K6TcF12 in P-1 was studied in r2SCAN meta-GGA, where its m*_DOS (electrons) equals 20 mₑ, its effective density of states for electrons at T = 300 K equals 2.2e+21 cm⁻³, its ΔE to next CB (same spin) equals 4.14 eV, its energy separation to the opposite-spin conduction band minimum equals 0.52 eV, its density of states effective mass of holes equals 20 mₑ and its effective density of states in the valence band at 300 K equals 2.2e+21 cm⁻³. Within r2SCAN meta-GGA, Rb3PaGe2O8 in P-3m1 is found to have a m*_DOS (electrons) of 30 mₑ, an effective density of states for electrons at T = 300 K of 4.1e+21 cm⁻³, a ΔE to next CB of 0.44 eV, a hole eff. mass of 6.0 mₑ, a density of states effective mass of holes of 11 mₑ and an effective density of states in the valence band at 300 K of 9.7e+20 cm⁻³. Within r2SCAN meta-GGA, GaBiO3 in No. 161 is found to have a m*_DOS (electrons) of 1.2 mₑ, an effective density of states for electrons at T = 300 K of 3.2e+19 cm⁻³, a ΔE to next CB of 1.42 eV, a hole eff. mass of 2.1 mₑ, a density of states effective mass of holes of 8.2 mₑ and an effective density of states in the valence band at 300 K of 5.9e+20 cm⁻³. YPm2Na3Se6 in No. 12 was studied in r2SCAN+rVV10, where its m*_DOS (electrons) equals 1.3 mₑ, its effective density of states for electrons at T = 300 K equals 3.6e+19 cm⁻³, its ΔE to next CB equals 0.36 eV, its hole eff. mass equals 1.0 mₑ, its density of states effective mass of holes equals 2.0 mₑ and its effective density of states in the valence band at 300 K equals 7.1e+19 cm⁻³. Within r2SCAN+rVV10, Tl2PaBr4F2 in C2/m is found to have a m*_DOS (electrons) of 9.4 mₑ, an effective density of states for electrons at T = 300 K of 7.2e+20 cm⁻³, a ΔE to next CB (same spin) of 0.00 eV, an energy separation to the opposite-spin conduction band minimum of 0.30 eV, a density of states effective mass of holes of 15 mₑ and an effective density of states in the valence band at 300 K of 1.5e+21 cm⁻³. PbSb2Te4 in R-3m was studied in r2SCAN+rVV10, where its m*_DOS (electrons) equals 0.24 mₑ, its effective density of states for electrons at T = 300 K equals 2.9e+18 cm⁻³, its ΔE to next CB equals 0.18 eV, its hole eff. mass equals 0.18 mₑ, its density of states effective mass of holes equals 0.18 mₑ and its effective density of states in the valence band at 300 K equals 2e+18 cm⁻³. C12H13ClO in No. 9 was studied in r2SCAN+rVV10, where its m*_DOS (electrons) equals 6.8 mₑ, its effective density of states for electrons at T = 300 K equals 4.4e+20 cm⁻³, its ΔE to next CB equals 0.00 eV, its hole eff. mass equals 7.5 mₑ, its density of states effective mass of holes equals 7.7 mₑ and its effective density of states in the valence band at 300 K equals 5.4e+20 cm⁻³. Within r2SCAN+rVV10, C8H7NdO9 in No. 2 is found to have a m*_DOS (electrons) of 3.5 mₑ, an effective density of states for electrons at T = 300 K of 1.6e+20 cm⁻³, a ΔE to next CB of 0.08 eV, a hole eff. mass of 3.3 mₑ, a density of states effective mass of holes of 6.6 mₑ and an effective density of states in the valence band at 300 K of 4.3e+20 cm⁻³. RuZnSr2O5 in No. 36 was studied in r2SCAN meta-GGA, where its m*_DOS (electrons) equals 23 mₑ, its effective density of states for electrons at T = 300 K equals 2.8e+21 cm⁻³, its ΔE to next CB (same spin) equals 0.00 eV, its hole eff. mass equals 2.8 mₑ, its density of states effective mass of holes equals 7.7 mₑ and its effective density of states in the valence band at 300 K equals 5.4e+20 cm⁻³. C12H20N2O2S in P21 was studied in r2SCAN+rVV10, where its m*_DOS (electrons) equals 6.2 mₑ, its effective density of states for electrons at T = 300 K equals 3.8e+20 cm⁻³, its ΔE to next CB equals 0.00 eV, its hole eff. mass equals 9.0 mₑ, its density of states effective mass of holes equals 10 mₑ and its effective density of states in the valence band at 300 K equals 8e+20 cm⁻³. Within r2SCAN+rVV10, InErCaCl6 in No. 163 is found to have a m*_DOS (electrons) of 3.0 mₑ, an effective density of states for electrons at T = 300 K of 1.3e+20 cm⁻³, a ΔE to next CB of 0.00 eV, a hole eff. mass of 1.0 mₑ, a density of states effective mass of holes of 1.0 mₑ and an effective density of states in the valence band at 300 K of 2.5e+19 cm⁻³. Mg2ScTaN4 in P2/m was studied in r2SCAN meta-GGA, where its m*_DOS (electrons) equals 0.46 mₑ, its effective density of states for electrons at T = 300 K equals 7.8e+18 cm⁻³, its ΔE to next CB equals 2.14 eV, its hole eff. mass equals 0.62 mₑ, its density of states effective mass of holes equals 0.87 mₑ and its effective density of states in the valence band at 300 K equals 2e+19 cm⁻³. ZnGeAsP in Cc was studied in r2SCAN meta-GGA, where its m*_DOS (electrons) equals 0.41 mₑ, its effective density of states for electrons at T = 300 K equals 6.5e+18 cm⁻³, its ΔE to next CB equals 0.00 eV, its hole eff. mass equals 0.35 mₑ, its density of states effective mass of holes equals 0.41 mₑ and its effective density of states in the valence band at 300 K equals 6.5e+18 cm⁻³. UB4O8 in No. 15 was studied in r2SCAN+U, where its m*_DOS (electrons) equals 9.8 mₑ, its effective density of states for electrons at T = 300 K equals 7.7e+20 cm⁻³, its ΔE to next CB (same spin) equals 0.15 eV, its energy separation to the opposite-spin conduction band minimum equals 1.16 eV, its hole eff. mass equals 3.1 mₑ and its density of states effective mass of holes equals 2.4 mₑ. BaMg3P4O14 in No. 14 was studied in r2SCAN meta-GGA, where its m*_DOS (electrons) equals 0.50 mₑ, its effective density of states for electrons at T = 300 K equals 9e+18 cm⁻³, its ΔE to next CB equals 1.23 eV, its hole eff. mass equals 8.0 mₑ, its density of states effective mass of holes equals 11 mₑ and its effective density of states in the valence band at 300 K equals 9.2e+20 cm⁻³. Within r2SCAN meta-GGA, Ag3RhP2O8 in No. 12 is found to have a m*_DOS (electrons) of 0.61 mₑ, an effective density of states for electrons at T = 300 K of 1.2e+19 cm⁻³, a ΔE to next CB of 0.34 eV, a hole eff. mass of 3.0 mₑ, a density of states effective mass of holes of 3.9 mₑ and an effective density of states in the valence band at 300 K of 1.9e+20 cm⁻³. Within r2SCAN+U+rVV10, WCs2Br4F2 in No. 12 is found to have a m*_DOS (electrons) of 13 mₑ, an effective density of states for electrons at T = 300 K of 1.2e+21 cm⁻³, a ΔE to next CB (same spin) of 0.99 eV, a hole eff. mass of 9.3 mₑ, a density of states effective mass of holes of 7.8 mₑ and an effective density of states in the valence band at 300 K of 5.4e+20 cm⁻³. Within r2SCAN+rVV10, C13H19N3S2 in No. 2 is found to have a m*_DOS (electrons) of 4.9 mₑ, an effective density of states for electrons at T = 300 K of 2.7e+20 cm⁻³, a ΔE to next CB of 0.02 eV, a hole eff. mass of 3.3 mₑ, a density of states effective mass of holes of 6.0 mₑ and an effective density of states in the valence band at 300 K of 3.6e+20 cm⁻³. nickel ultraphosphate in No. 14 was studied in r2SCAN+U, where its m*_DOS (electrons) equals 15 mₑ, its effective density of states for electrons at T = 300 K equals 1.4e+21 cm⁻³, its ΔE to next CB (same spin) equals 0.00 eV, its energy separation to the opposite-spin conduction band minimum equals 0.54 eV, its hole eff. mass equals 37 mₑ and its density of states effective mass of holes equals 14 mₑ. Within r2SCAN+rVV10, C30H28F4N12O6 in No. 2 is found to have a m*_DOS (electrons) of 13 mₑ, an effective density of states for electrons at T = 300 K of 1.2e+21 cm⁻³, a ΔE to next CB of 1.34 eV, a hole eff. mass of 10 mₑ, a density of states effective mass of holes of 6.3 mₑ and an effective density of states in the valence band at 300 K of 4e+20 cm⁻³. AuAsF6 in No. 15 was studied in r2SCAN meta-GGA, where its m*_DOS (electrons) equals 0.83 mₑ, its effective density of states for electrons at T = 300 K equals 1.9e+19 cm⁻³, its ΔE to next CB equals 1.21 eV, its hole eff. mass equals 15 mₑ, its density of states effective mass of holes equals 16 mₑ and its effective density of states in the valence band at 300 K equals 1.6e+21 cm⁻³. Sn2NaIBr4 in No. 12 was studied in r2SCAN+rVV10, where its m*_DOS (electrons) equals 0.89 mₑ, its effective density of states for electrons at T = 300 K equals 2.1e+19 cm⁻³, its ΔE to next CB equals 0.32 eV, its hole eff. mass equals 0.82 mₑ, its density of states effective mass of holes equals 0.88 mₑ and its effective density of states in the valence band at 300 K equals 2.1e+19 cm⁻³. Within r2SCAN meta-GGA, NdGeBO5 in No. 14 is found to have a m*_DOS (electrons) of 0.53 mₑ, an effective density of states for electrons at T = 300 K of 9.6e+18 cm⁻³, a ΔE to next CB of 0.58 eV, a hole eff. mass of 7.8 mₑ, a density of states effective mass of holes of 10 mₑ and an effective density of states in the valence band at 300 K of 8e+20 cm⁻³. LaBS3 in C2/m was studied in r2SCAN meta-GGA, where its m*_DOS (electrons) equals 3.9 mₑ, its effective density of states for electrons at T = 300 K equals 1.9e+20 cm⁻³, its ΔE to next CB equals 0.02 eV, its hole eff. mass equals 0.92 mₑ, its density of states effective mass of holes equals 2.5 mₑ and its effective density of states in the valence band at 300 K equals 9.7e+19 cm⁻³. lutetium molybdate in No. 113 was studied in r2SCAN meta-GGA, where its m*_DOS (electrons) equals 1.9 mₑ, its effective density of states for electrons at T = 300 K equals 6.3e+19 cm⁻³, its ΔE to next CB equals 0.28 eV, its hole eff. mass equals 43 mₑ, its density of states effective mass of holes equals 27 mₑ and its effective density of states in the valence band at 300 K equals 3.5e+21 cm⁻³. Within r2SCAN+rVV10, Ba3SeF3 in No. 148 is found to have a m*_DOS (electrons) of 2.5 mₑ, an effective density of states for electrons at T = 300 K of 1e+20 cm⁻³, a ΔE to next CB of 0.16 eV, a hole eff. mass of 3.7 mₑ, a density of states effective mass of holes of 9.8 mₑ and an effective density of states in the valence band at 300 K of 7.7e+20 cm⁻³. Within r2SCAN+U, WVCrO6 in No. 163 is found to have a m*_DOS (electrons) of 2.4 mₑ, an effective density of states for electrons at T = 300 K of 9.4e+19 cm⁻³, a ΔE to next CB (same spin) of 0.52 eV, an energy separation to the opposite-spin conduction band minimum of 0.70 eV, a hole eff. mass of 3.0 mₑ and a density of states effective mass of holes of 5.9 mₑ. zinc nitrate in No. 146 was studied in r2SCAN+rVV10, where its m*_DOS (electrons) equals 2.8 mₑ, its effective density of states for electrons at T = 300 K equals 1.2e+20 cm⁻³, its ΔE to next CB equals 1.58 eV, its hole eff. mass equals 3.6 mₑ, its density of states effective mass of holes equals 12 mₑ and its effective density of states in the valence band at 300 K equals 1e+21 cm⁻³. AlNaCs2Cl6 in No. 225 was studied in r2SCAN+rVV10, where its m*_DOS (electrons) equals 0.46 mₑ, its effective density of states for electrons at T = 300 K equals 7.7e+18 cm⁻³, its ΔE to next CB equals 1.86 eV, its hole eff. mass equals 2.4 mₑ, its density of states effective mass of holes equals 8.4 mₑ and its effective density of states in the valence band at 300 K equals 6.1e+20 cm⁻³. C8H14INO2Si in No. 4 was studied in r2SCAN+rVV10, where its m*_DOS (electrons) equals 9.6 mₑ, its effective density of states for electrons at T = 300 K equals 7.5e+20 cm⁻³, its ΔE to next CB equals 0.00 eV, its hole eff. mass equals 4.1 mₑ, its density of states effective mass of holes equals 9.8 mₑ and its effective density of states in the valence band at 300 K equals 7.8e+20 cm⁻³. Within r2SCAN+rVV10, C8H14O4 in No. 14 is found to have a m*_DOS (electrons) of 11 mₑ, an effective density of states for electrons at T = 300 K of 9.1e+20 cm⁻³, a ΔE to next CB of 0.00 eV, a hole eff. mass of 32 mₑ, a density of states effective mass of holes of 19 mₑ and an effective density of states in the valence band at 300 K of 2e+21 cm⁻³. Within r2SCAN meta-GGA, RuAg2CaF8 in No. 10 is found to have a m*_DOS (electrons) of 23 mₑ, an effective density of states for electrons at T = 300 K of 2.8e+21 cm⁻³, a ΔE to next CB (same spin) of 0.05 eV, a density of states effective mass of holes of 26 mₑ, an effective density of states in the valence band at 300 K of 3.3e+21 cm⁻³ and an energy offset ΔE to the next same-spin valence band of 0.06 eV.